{"formula": "Ni3Si", "sg": "No. 221", "case": "Al atom occupying a Ni lattice site (Al_Ni), substitution level 1/24", "xc": "HSE", "substitution energy [eV]": -0.84}
{"formula": "PtNi2Cu3Al6", "sg": "No. 99", "case": "Pd atom occupying a Ni lattice site (Pd_Ni) (site 1 of 2), substitution level 1/8", "xc": "r2SCAN+rVV10", "substitution energy [eV]": -0.31}
{"formula": "Sc4N2Te3", "sg": "No. 62", "case": "Ca atom occupying a Sc lattice site (Ca_Sc) (9-fold site), substitution level 1/16", "xc": "r²SCAN", "substitution energy [eV]": 1.35}
{"formula": "TiNiC", "sg": "No. 189", "case": "B atom occupying a C lattice site (B_C) (next to 3 Ni and 6 Ti), substitution level 1/9", "xc": "r²SCAN", "substitution energy [eV]": -0.30}
{"formula": "pyrite-type SiN2", "case": "Mg atom occupying a Si lattice site (Mg_Si), substitution level 1/16", "xc": "vdW-DF-cx", "remark": "doubtful: it includes the strain energy of another functional's geometry", "substitution energy [eV]": 4.47}
{"formula": "trirutile ZnTa2O6", "case": "Hf atom occupying a Ta lattice site (Hf_Ta), substitution level 1/8", "xc": "r²SCAN", "remark": "doubtful", "substitution energy [eV]": 0.97}
{"formula": "In2SnS", "sg": "No. 122", "case": "Ge atom occupying a Sn lattice site (Ge_Sn), substitution level 1/8", "xc": "WC", "remark": "doubtful: it includes the strain energy of another functional's geometry", "substitution energy [eV]": -0.04}
{"formula": "Ga3AlPAs3", "sg": "No. 7", "case": "Hg atom occupying an Al lattice site (Hg_Al), substitution level 1/4", "xc": "r²SCAN", "substitution energy [eV]": 1.71}